DFT results

ordered Cs₀.₂₅Rb₀.₇₅GdS₂ (space group R-3m), on the lattice of CsRb3Gd4Se8 by HSE12 -> calculated band gap Eg 3.45 eV